First-principles data

Calculations on LiN<sub>3</sub>·H<sub>2</sub>O [P6<sub>3</sub>/mcm] with DFT (r2SCAN) yield an average net Bader charge per Li atom of 0.91 e, an average net Bader charge per O atom of -1.27 e, an average net Bader charge per N atom of -0.29 e and an average net Bader charge per H atom of 0.61 e.
Calculations on LaAgMgFeO<sub>6</sub> [Pc] with r2SCAN+U yield an average net Bader charge per Ag atom of 1.14 e, an average net Bader charge per La atom of 2.17 e, an average net Bader charge per Mg atom of 1.77 e, an average net Bader charge per Fe atom of 1.95 e and an average net Bader charge per O atom of -1.17 e.
With DFT (r2SCAN), we obtain for CaY<sub>3</sub>Se<sub>4</sub> [I4/mmm] an average net Bader charge per Ca atom of 1.41 e, an average net Bader charge per Y atom of 1.71 e and an average net Bader charge per Se atom of -1.64 e.
Calculations on Y6PdCu5 [Cmmm] with DFT (r2SCAN) yield an average net Bader charge per Y atom of 1.53 e, an average net Bader charge per Pd atom of -1.89 e and an average net Bader charge per Cu atom of -1.46 e.